TaC/o-Hf$_{0.5}$Zr$_{0.5}$O$_2$/TaC stack in short circuit ((001)-oriented Pca2_1 film, Ta-terminated (111) electrodes), 8 cation planes thick, ordered alloy, rock-salt TaC strained to fit the film, abrupt single-domain model, polarization counted from cubic fluorite, polarized from bottom to top, with one O moved from the film's outermost layer into the electrode at the bottom interface, one per 79 Å², neutral cell by r2SCAN+rVV10 (remark: not checked against measurements) → distance of the migrated O to its nearest C in the relaxed structure 1.40 Å